* PdSn₄O₁₀ (No. 31): r²SCAN density ρ 6.98 g/cm3, cohesive energy per atom 4.61 eV atom⁻¹
* Ti₃TaO (No. 221): r²SCAN density ρ 7.86 g/cm3, ΔE vs. competing phases 72 meV atom⁻¹, cohesive energy per atom 6.12 eV atom⁻¹, density of states at the Fermi level 0.45 per eV per atom
* ZrWSi (P-62m): GGA-PBEsol density ρ 10.21 g/cm3, ΔE vs. competing phases 117 meV atom⁻¹, density of states at the Fermi level 1.09 per eV per atom
* DyScRu₄Si₂C₂ (No. 38): GGA-PBEsol density ρ 8.05 g/cm3, ΔE vs. competing phases 42 meV atom⁻¹, density of states at the Fermi level 0.48 per eV per atom
* PbMg2O4 (Imma): r²SCAN density ρ 6.16 g/cm3, ΔE vs. competing phases 38 meV atom⁻¹, cohesive energy per atom 4.61 eV atom⁻¹
* Hf₄AlC₃ (No. 194): r²SCAN density ρ 11.07 g/cm3, ΔE vs. competing phases 0 meV atom⁻¹, cohesive energy per atom 7.43 eV atom⁻¹, density of states at the Fermi level 0.16 per eV per atom
* Ti3Mo5C3 (P4/mmm): r²SCAN density ρ 7.71 g/cm3, ΔE vs. competing phases 70 meV atom⁻¹, cohesive energy per atom 6.38 eV atom⁻¹, density of states at the Fermi level 0.55 per eV per atom
* Ta₃O (No. 12): r²SCAN density ρ 15.85 g/cm3, ΔE vs. competing phases 126 meV atom⁻¹, cohesive energy per atom 7.65 eV atom⁻¹, density of states at the Fermi level 0.37 per eV per atom
* alpha-NaFeO2-type SrHfN₂: r²SCAN density ρ 8.57 g/cm3, ΔE vs. competing phases 12 meV atom⁻¹, cohesive energy per atom 6.06 eV atom⁻¹
* Ca4PbTi3O12 (P21/c): GGA-PBEsol density ρ 4.99 g/cm3, ΔE vs. competing phases 25 meV atom⁻¹
* V₂Be₃Si (No. 166): r²SCAN density ρ 4.28 g/cm3, ΔE vs. competing phases 6 meV atom⁻¹, cohesive energy per atom 4.69 eV atom⁻¹, density of states at the Fermi level 0.10 per eV per atom
* Ti3CN (R3m): r2SCAN+rVV10 density ρ 4.90 g/cm3, ΔE vs. competing phases 55 meV atom⁻¹, cohesive energy per atom 6.76 eV atom⁻¹, density of states at the Fermi level 0.45 per eV per atom
* LaRuSi (No. 129): r²SCAN density ρ 6.86 g/cm3, ΔE vs. competing phases -32 meV atom⁻¹, cohesive energy per atom 5.81 eV atom⁻¹, density of states at the Fermi level 0.73 per eV per atom
* ScTi₃V₄W₄B₈C₄ (No. 25): r²SCAN density ρ 8.69 g/cm3, ΔE vs. competing phases 37 meV atom⁻¹, density of states at the Fermi level 0.30 per eV per atom
* Ti₈VReOs₂B₁₂ (No. 47): GGA-PBEsol density ρ 7.97 g/cm3, ΔE vs. competing phases 25 meV atom⁻¹, density of states at the Fermi level 0.21 per eV per atom
* Sc₃MnO (No. 221): r²SCAN density ρ 3.97 g/cm3, ΔE vs. competing phases 3 meV atom⁻¹, cohesive energy per atom 4.96 eV atom⁻¹, density of states at the Fermi level 0.87 per eV per atom
* RbC9 (P6/mmm): r²SCAN density ρ 2.33 g/cm3, ΔE vs. competing phases 18 meV atom⁻¹, cohesive energy per atom 6.96 eV atom⁻¹, density of states at the Fermi level 0.26 per eV per atom
* YPaC₂ (No. 141): r²SCAN density ρ 8.57 g/cm3, ΔE vs. competing phases -45 meV atom⁻¹, cohesive energy per atom 7.01 eV atom⁻¹, density of states at the Fermi level 0.13 per eV per atom
* V₃P (No. 82): r²SCAN density ρ 5.99 g/cm3, ΔE vs. competing phases 16 meV atom⁻¹, cohesive energy per atom 5.07 eV atom⁻¹, density of states at the Fermi level 0.71 per eV per atom
* BeIn₆F₈ (No. 216): r2SCAN+rVV10 density ρ 4.60 g/cm3, cohesive energy per atom 3.94 eV atom⁻¹
* Pt4InSn (Amm2): r²SCAN density ρ 16.63 g/cm3, ΔE vs. competing phases 104 meV atom⁻¹, cohesive energy per atom 5.12 eV atom⁻¹, density of states at the Fermi level 0.22 per eV per atom
* Zr₂Te (No. 194): r²SCAN density ρ 6.99 g/cm3, ΔE vs. competing phases 122 meV atom⁻¹, cohesive energy per atom 5.17 eV atom⁻¹, density of states at the Fermi level 0.43 per eV per atom
* BiInHf₂O₈ (No. 3): r²SCAN density ρ 8.82 g/cm3, cohesive energy per atom 5.87 eV atom⁻¹
* LiBaN (P63/mmc): r²SCAN density ρ 5.14 g/cm3, ΔE vs. competing phases 194 meV atom⁻¹, cohesive energy per atom 3.16 eV atom⁻¹
* InS (No. 225): r2SCAN+rVV10 density ρ 5.53 g/cm3, ΔE vs. competing phases 146 meV atom⁻¹, cohesive energy per atom 3.42 eV atom⁻¹, density of states at the Fermi level 0.50 per eV per atom; vs measured: InS (Pnnm): density = 5.18 g/cm³
* MgZr₃N (No. 221): r²SCAN density ρ 5.62 g/cm3, ΔE vs. competing phases 34 meV atom⁻¹, cohesive energy per atom 5.52 eV atom⁻¹, density of states at the Fermi level 0.46 per eV per atom
* Ba₇SrPb₄Ti₄O₂₄ (No. 215): r²SCAN density ρ 7.25 g/cm3, ΔE vs. competing phases 16 meV atom⁻¹, cohesive energy per atom 5.51 eV atom⁻¹
* In₄ClF₃ (No. 146): r2SCAN+rVV10 density ρ 5.01 g/cm3, cohesive energy per atom 3.39 eV atom⁻¹
* FeB-type YPt: r²SCAN density ρ 10.69 g/cm3, ΔE vs. competing phases -95 meV atom⁻¹, cohesive energy per atom 6.25 eV atom⁻¹, density of states at the Fermi level 0.57 per eV per atom
* Mo2GaN (P63/mmc): r²SCAN density ρ 9.04 g/cm3, ΔE vs. competing phases 192 meV atom⁻¹, cohesive energy per atom 4.93 eV atom⁻¹, density of states at the Fermi level 0.82 per eV per atom
* LaYScAlO₆ (No. 7): r²SCAN density ρ 5.62 g/cm3, ΔE vs. competing phases 40 meV atom⁻¹, cohesive energy per atom 6.97 eV atom⁻¹
* Ti₄GeSi₃ (No. 11): r²SCAN density ρ 4.81 g/cm3, ΔE vs. competing phases 14 meV atom⁻¹, cohesive energy per atom 5.33 eV atom⁻¹, density of states at the Fermi level 0.23 per eV per atom